Computed values

At the r²SCAN ΔSCF level, an O atom (of a hydroxyl; neighbours In at 2.14 Å (which has 5 O), Zn at 2.46 Å (5 O), In at 2.48 Å (6 O), In at 2.52 Å (6 O); H at 1.012 Å; 1.01 Å from the defect) at interstitial H (charge -1; as a hydroxyl; nearest metals In at 2.6 Å, In at 2.7 Å, In at 2.8 Å, In at 2.9 Å and In at 2.9 Å) in a-InZnO (In:Zn = 5:1) (remark: a learned potential made the glass; it may ionize in a larger cell; metals trap two of the electrons, and in HSE06 such forms are almost never as stable as charge +1; includes a lasting rearrangement of the glass; without the cell's charged background, about 0.2 eV higher per unit of positive charge) shows a core-level O 1s binding-energy shift (relative to its element's mean in the defect-free film) of 1.41 eV.